Computed values

Compound	Space group	Method	Calculated band gap [eV]
BaS$_{4}$O$_{13}$	C2/c, No. 15	HSE06	7.05